Ga2CS (R3m), uniaxial strain ∥ [0001]: +2%, transverse dimensions constant
functional: DFT-PBE
minimum optical phonon frequency ω_min at the Γ point (imaginary modes negative): 100.5 cm⁻¹